Calculated properties

Within r2SCAN, HgPtPu (Cmcm, #63) is found to have a Hg 5d electron count per atom (filled states) of 9.9 and an occupied Hg 5d band centre relative to EF of -7.64 eV. PuKCl5 (C2/c, #15) was studied in r2SCAN+rVV10, where its saturation magnetisation μ_0M_s equals 0.22 T. Within r2SCAN+rVV10, kagome metal Bi5Ti3Cs is found to have a Ti 3d partial density of states at the Fermi level per eV per Ti atom of 0.93, a Bi 6s partial density of states at the Fermi level per eV per Bi atom of 0.011 and a Bi 6p partial density of states at the Fermi level per eV per Bi atom of 0.31. Within r2SCAN, FeCeSi2 (P-1, #2) is found to have a second-order elastic constant C44 of 75.6 GPa, a second-order elastic constant C55 of 79.2 GPa, a second-order elastic constant C66 of 77.7 GPa, a second-order elastic constant C14 of -15.9 GPa, a second-order elastic constant C15 of -0.7 GPa and a second-order elastic constant C16 of -0.5 GPa. RbNbMoO6 (P3) was studied in HSE06, where its calculated direct band gap equals 4.71 eV and its calculated fundamental gap including spin–orbit effects equals 4.59 eV. W4Sc2Si5 (Ibam, #72) was studied in r2SCAN, where its formation energy from the elements equals -0.50 eV per atom. AgAsF6 (R-3, #148) was studied in r2SCAN, where its average partial charge on silver by Bader partitioning equals 0.87 e, its average partial charge on arsenic by Bader partitioning equals 3.26 e and its average partial charge on fluorine by Bader partitioning equals -0.69 e. Sr4SbAsBr2 (P2/m, #10) was studied in r2SCAN+rVV10, where its unsigned quadrupole coupling constant (QCC) of As equals 35.3 MHz and its highest-frequency As NQR line equals 18.1 MHz. Within r2SCAN+rVV10, SnBi2Se4 (R-3m, #166) is found to have a hydrostatic pressure coefficient of the energy gap of -142 meV/GPa, a calculated volume deformation potential of the band gap aV of 4.94 eV, a calculated change in the smallest direct energy gap per unit volumetric strain of 4.94 eV and a bulk modulus of 34.9 GPa. Within r2SCAN+rVV10 shifted to the HSE06 gap, Ga2NaKBr8 (R-3, #148) is found to have a long-wavelength limit of the optical refractive index n∞ of 1.80, an ε∞ of 3.25, a refractive index n (λ = 589 nm) of 1.84, a long-wavelength birefringence of 0.017, an optical birefringence at 589 nm of 0.019 and an Abbe number of 30. Mn3VSe8 (R-3m) was studied in HSE06, where its calculated band gap Eg equals 0.00 eV. Within r2SCAN, K3Hg4 (Immm) is found to have a K 3p electron count per atom (filled states) of 6.0, an occupied K 3p band centre relative to EF of -15.58 eV, a Hg 5d electron count per atom (filled states) of 10 and an occupied Hg 5d band centre relative to EF of -7.63 eV. Within r2SCAN, Ca8Si11 (Imm2, #44) is found to have a dNN(Si–Si) of 2.35 Å and a minimum Ca–Si interatomic distance of 3.03 Å. Within r2SCAN + SOC, SrZr4As6O24 (R-3, #148) is found to have a spin splitting ΔEVB of 0.00 meV, a spin-splitting coefficient αVB of 0.00 eV Å, a spin-orbit-induced spin splitting in the conduction band of 0.00 meV and a spin-splitting strength α in the conduction band of 0.00 eV Å. Within r2SCAN, Ni8Ti (I4/mmm, #139) is found to have an atomic volume of 10.9 A^3/atom. Pd6LaTe2 (I4mm, #107) was studied in r2SCAN, where its width of the energy range where the principal components of Re ε differ in sign equals 0.00 eV and its ⟨ε2^inter⟩ (800–2500 nm) equals 26. Within r2SCAN shifted to the HSE06 gap, CaCuNpSe3 (Cmcm) is found to have a refractive index for 589 nm light polarised parallel to the a-axis of 3.04, an index of refraction for b-polarized light (589 nm) of 2.81 and a refractive index nc at 589 nm of 2.99. RhCsP2S7 (C2, #5) was studied in r2SCAN+rVV10, where its atomic volume equals 24.8 A^3/atom. AlNiIO6 (P42nm, #102) was studied in r2SCAN, where its minimum I–O interatomic distance equals 1.88 Å, its minimum Al–O interatomic distance equals 1.89 Å and its minimum Ni–O interatomic distance equals 2.01 Å. Within r2SCAN, Cu4RuSc (F-43m, #216) is found to have an average partial charge on scandium by Bader partitioning of 1.62 e, an average partial charge on ruthenium by Bader partitioning of -0.66 e and an average partial charge on copper by Bader partitioning of -0.24 e. Within r2SCAN + SOC, Fe3Ti2As2 (R3m, #160) is found to have a SOC-corrected r2SCAN band gap of 0.96 eV. Ag2YGdO4 (P-3m1, #164) was studied in HSE06, where its calculated direct band gap equals 3.85 eV. Within r2SCAN, GaRu4Nb3 (R-3m, #166) is found to have a volume-normalised absorption cross-section of a small spherical particle in water over 400–700 nm of 6.9 μm²/μm³ and a volume-normalised absorption cross-section of a small spherical particle in water over 700–1350 nm of 3.0 μm²/μm³. Within r2SCAN, InPtPdLa (R3m, #160) is found to have a La 5d partial density of states at the Fermi level per eV per La atom of 0.62, a La 4f partial density of states at the Fermi level per eV per La atom of 0.085, a Pd 4d partial density of states at the Fermi level per eV per Pd atom of 0.16, a Pt 5d partial density of states at the Fermi level per eV per Pt atom of 0.21, an In 5s partial density of states at the Fermi level per eV per In atom of 0.040 and an In 5p partial density of states at the Fermi level per eV per In atom of 0.62.